First-principles data

HSE06 run on Si (silicon), (B_{Si}–V_{Si}) defect complex, charge -1, spin 1, about C3v symmetry, nucleus: Si with 4 Si at 2.36 to 2.37 Å, 3.99 Å from the atom with the most spin, mean of 6 alike (remark: the isotropic part lacks core polarization) finished: smallest-magnitude principal value of the ²⁹Si hyperfine tensor = -11.1 MHz, intermediate-magnitude principal value of the ²⁹Si hyperfine tensor = -11.5 MHz, largest-magnitude principal value of the ²⁹Si hyperfine tensor = -17.3 MHz